Computed values

- amorphous Al2O3 bearing 7.2 fluorine atoms per square nanometer, surface Al atom (bonded to 2 O and F, and to C of the adsorbate; 0.9 Å below the adsorbate-free surface's top heavy atom) beside reacted AlMe3 (split into C2H6Al (on F) and CH3 (on Al)), at a coverage of 0.90/nm²: r2SCAN ΔSCF on r2SCAN+rVV10 geometries (remark: its lab check passed, but had no case like this; one small patch, and a learned potential made the glass; the surface is metastable, as it has a lower form; its calibration, in a metal, may not carry over; other products may be lower) E_B(Al 2p3/2) (adsorbate-free surface E_vac = 0, calibrated to one experimental line) 80.72 eV
- amorphous SiO2 with 4.1 Si-CH3 per nm², Al atom (bonded to 3 C, and to O of the surface) of intact adsorbed AlEt3, coverage 0.69 per nm²: PBEsol ΔSCF on r2SCAN+rVV10 geometries (remark: its lab check passed, but had no case like this; one small patch, and a learned potential made the glass; its calibration, in a metal, may not carry over; at best metastable, as a reacted form is lower) E_B(Al 2p3/2) (adsorbate-free surface E_vac = 0, calibrated to one experimental line) 76.89 eV
- bare RuAl(110), surface Al atom (bonded to 6 Ru and 4 Al, and to N of the adsorbate; level with the adsorbate-free surface's top heavy atom) beside intact adsorbed pyrrole, coverage 1.00 per nm²: RPBE ΔSCF on r2SCAN+rVV10 geometries (remark: its lab check passed, but had no case like this; its calibration, in a metal, may not carry over) Fermi-referenced Al 2p3/2 XPS binding energy calibrated to a single measured peak 72.32 eV
- clean (111) surface of aluminum, surface Al atom (bonded to 6 Al, and to Cl of the adsorbate; 0.3 Å above the adsorbate-free surface's top heavy atom) beside the adsorbed product of the step HfCl4 → HfCl3* + Cl*, at a coverage of 0.91/nm²: r2SCAN ΔSCF on r2SCAN+rVV10 geometries (remark: its lab check passed, but had no case like this; the product may have lower forms) Fermi-referenced Al 2p3/2 XPS binding energy calibrated to a single measured peak 73.02 eV, Al 2p3/2 binding energy shift relative to the substrate peak 0.37 eV, initial-state contribution to the Al 2p3/2 core-level shift relative to the substrate peak 0.26 eV, final-state relaxation term in BE(Al 2p3/2) − BE(substrate Al 2p3/2) 0.11 eV
- AlN(10-10), with one NH2 on each top Al and one H on each top N, Al atom (in C2H7AlN; bonded to N and C, and to 2 N of the surface) of the adsorbed product of the step N-AlEt2* + NH3 → N-AlEt(NH2)* + C2H6 (earlier: AlEt3 monomer binds at N-H and loses Et as C2H6), coverage 1.08 per nm²: PBEsol ΔSCF on r2SCAN+rVV10 geometries (remark: its lab check passed, but had no case like this; its calibration, in a metal, may not carry over; the product may have lower forms) E_B(Al 2p3/2) (adsorbate-free surface E_vac = 0, calibrated to one experimental line) 77.06 eV
- bare NiAl(110), surface Al atom (bonded to 6 Ni and 2 Al, and to O of the adsorbate; 0.2 Å above the adsorbate-free surface's top heavy atom) beside intact adsorbed EtCOOH, coverage 1.08 per nm²: r2SCAN ΔSCF on r2SCAN+rVV10 geometries (remark: its lab check passed, but had no case like this; its calibration, in a metal, may not carry over) Fermi-referenced Al 2p3/2 XPS binding energy calibrated to a single measured peak 72.92 eV
- hydroxylated MgO(111), with 13.1 bridging OH per nm², Al atom (bonded to 3 Cl, and to 3 O of the surface) of intact adsorbed AlCl3, coverage 1.09 per nm²: r2SCAN ΔSCF on r2SCAN+rVV10 geometries (remark: its lab check passed, but had no case like this; its calibration, in a metal, may not carry over) E_B(Al 2p3/2) (adsorbate-free surface E_vac = 0, calibrated to one experimental line) 77.27 eV
- clean (0001) surface of ruthenium, Al atom (bonded to 3 C, and to 3 Ru of the surface) of intact adsorbed AlMe3, at a coverage of 0.99/nm²: r2SCAN ΔSCF on r2SCAN+rVV10 geometries (remark: its lab check passed, but had no case like this; its calibration, in a metal, may not carry over; at best metastable, as a reacted form is lower) Fermi-referenced Al 2p3/2 XPS binding energy calibrated to a single measured peak 72.62 eV